{"formula": "rhombohedral Ce6PaO12", "sg": "#148", "xc": "r²SCAN+U", "calculated total gap width in the non-metallic spin channel [eV]": 3.87}